First-principles data

Q: What does PBE0-D3(BJ) give for gaseous TeCl(SMe)?
A: The dipole moment is 2.53 D, the HOMO energy is -6.54 eV, the calculated HOMO-LUMO gap is 4.24 eV, the zero-point energy is 105.2 kJ/mol, the standard entropy at 298 K is 358 J/(mol K) and the harmonic wavenumber of the strongest infrared band is 349 cm-1.

Q: What does PBE0-D3(BJ) give for gaseous HfCpCl3?
A: The dipole moment is 4.05 D, the HOMO energy is -7.98 eV, the calculated HOMO-LUMO gap is 6.30 eV, the zero-point energy is 232.0 kJ/mol and the standard entropy at 298 K is 418 J/(mol K).

Task: estimate the ωB97M-V without VV10//ωB97X-D3(BJ) result for gaseous [InH3]2 (name: indium trihydride dimer).
Answer: dipole moment 0.01 D

Q: What does PBE0-D3(BJ) give for gaseous [ZrF4]2?
A: The dipole moment is 0.01 D, the HOMO energy is -12.19 eV, the calculated HOMO-LUMO gap is 10.36 eV, the zero-point energy is 46.1 kJ/mol, the standard entropy at 298 K is 497 J/(mol K) and the harmonic wavenumber of the strongest infrared band is 680 cm-1.

Q: What does scalar-relativistic r²SCAN give for a pair of neutral P and Cs atoms in vacuum (μ < 0 if Cs is δ−, lowest-energy electronic solution found)?
A: The dipole moment (0.6 Å apart) is 1.85 D, the dipole moment (0.7 Å apart) is 2.31 D, the dipole moment (0.8 Å apart) is 3.68 D, the dipole moment (0.9 Å apart) is 4.08 D, the dipole moment (1 Å apart) is 3.67 D and the dipole moment (1.1 Å apart) is 2.11 D.

Task: estimate the PBE0-D3(BJ) result for gaseous SiF4(NHMe2).
Answer: dipole moment 6.26 D, HOMO energy -9.37 eV, calculated HOMO-LUMO gap 8.81 eV, zero-point energy 287.4 kJ/mol, standard entropy at 298 K 394 J/(mol K) and harmonic wavenumber of the strongest infrared band 853 cm-1

Q: What does ωB97M-V without VV10//ωB97X-D3(BJ) give for gaseous TiCl(NMe2)2 (name: chlorobis(dimethylamido)titanium)?
A: The dipole moment is 3.39 D.

Task: estimate the rev-vdW-DF2 result for gaseous C8H24O12Si8 (SMILES C[Si]12O[Si]3(C)O[Si]4(C)O[Si](C)(O1)O[Si]1(C)O[Si](C)(O2)O[Si](C)(O3)O[Si](C)(O4)O1) (from the crystal with space group R-3, 1 formula unit per primitive cell).
Answer: dipole moment 0.00 D, mean Si-O bond length 1.639 Å and mean Si-C bond length 1.846 Å

Task: estimate the ωB97M-V without VV10//ωB97X-D3(BJ) result for gaseous CH2C≡CH (name: propargyl radical).
Answer: dipole moment 0.11 D

Q: What does ωB97M-V without VV10//ωB97X-D3(BJ) give for gaseous SF6 (name: sulfur hexafluoride)?
A: The dipole moment is 0.00 D.

Task: estimate the scalar-relativistic r²SCAN result for an isolated pair of neutral Zn and Cd atoms (lowest electronic state found, positive if the Cd end is positive) (remark: the basis may hold a barely bound electron too tightly).
Answer: dipole moment (0.3 Å apart) 0.31 D

Task: estimate the scalar-relativistic r²SCAN result for a pair of neutral Ge and Lu atoms in vacuum (μ < 0 if Lu is δ−, lowest-energy electronic solution found).
Answer: dipole moment (0.8 Å apart) 5.12 D, dipole moment (0.9 Å apart) 5.04 D, dipole moment (1 Å apart) 5.11 D, dipole moment (1.1 Å apart) 2.12 D, dipole moment (1.2 Å apart) 2.25 D and dipole moment (1.3 Å apart) 2.28 D

Task: estimate the ωB97M-V without VV10//ωB97X-D3(BJ) result for gaseous Al(NMe2)3 (name: tris(dimethylamido)aluminium).
Answer: dipole moment 0.00 D

Task: estimate the ωB97M-V without VV10//ωB97X-D3(BJ) result for gaseous SiH3(nBu) (name: butylsilane).
Answer: dipole moment 0.95 D

Task: estimate the ωB97M-V without VV10//ωB97X-D3(BJ) result for gaseous YMe2(OH) (name: hydroxodimethylyttrium).
Answer: dipole moment 2.33 D

Q: What does ωB97M-V without VV10//ωB97X-D3(BJ) give for gaseous dmae (name: 2-dimethylaminoethoxyl radical)?
A: The dipole moment is 2.21 D.